1. TiRu5 in Cmmm: DFT-PBEsol volume 13.8 Å³/atom
2. Zr<sub>2</sub>Hf<sub>2</sub>O in #164: DFT (LDA) volume 17.7 Å³/atom
3. Ga3AlP3As in Pmm2: DFT (LDA) volume 20.4 Å³/atom
4. CaSrSb in #139, 8 GPa: BEEF-vdW volume 29.5 Å³/atom
5. SnAgSc<sub>2</sub> in #225: PET-OMAD-S (machine-learned potential) volume 20.4 Å³/atom
6. Sn<sub>2</sub>PbS<sub>2</sub>Se in #36: DFT-r2SCAN volume 28.0 Å³/atom
7. CuAuAgIn in P42/mmc: SevenNet-0 (machine-learned potential) volume 17.4 Å³/atom
8. Al<sub>2</sub>PAs in #115, 2 GPa: GFN1-xTB (tight binding) volume 20.9 Å³/atom